At the PBEsol level, delta-MoN (P63mc) (-1.5% biaxial strain in the (0001) plane) shows a density of states within about 0.4 eV of the Fermi energy of 0.422 states/eV per atom, a total energy per atom referenced to zero strain of 10.12 meV atom⁻¹ and a mean in-plane stress σ∥ (positive = tensile) of -10.25 GPa.

According to PBE, ordered IrGe0.25Si0.75 (Pmc21) (remark: doubtful) has a density of states within about 0.4 eV of the Fermi energy of 0.399 states/eV per atom.